{"formula": "monoclinic indium(I) selenide", "sg": "C2/m", "case": "thallium at the indium position (next to 4 In and 2 Se), substituted fraction x = 1/16", "xc": "GGA-PBEsol", "electronic DOS in a window of about ±0.4 eV centered on the Fermi energy [states/eV per atom]": 0.197}
{"formula": "trigonal MgTa3Fe8", "sg": "P3m1", "case": "neutral vacancy on the tantalum sublattice (next to 12 Fe and 4 Ta), 36 atoms/cell", "xc": "r²SCAN", "electronic DOS in a window of about ±0.4 eV centered on the Fermi energy [states/eV per atom]": 0.671, "spin polarization near E_F [%]": -4.20, "total magnetization of the cell [μB]": 44.75, "highest spin moment of any atom [μB]": 2.441}